Computed values

ordered MnSi0.5Ge1.5 in Amm2
functional: MS0
remark: not the ground state
magnetization M: 0.3 μB/atom